Simulation summary

| Crystal | Space group | Theory | K_0 [GPa] | Shear elastic modulus [GPa] | Elastic modulus (E) [GPa] |
|---|---|---|---|---|---|
| InTi₄N₃ | P6̄m2 | r2SCAN | 202 | 141 | 344 |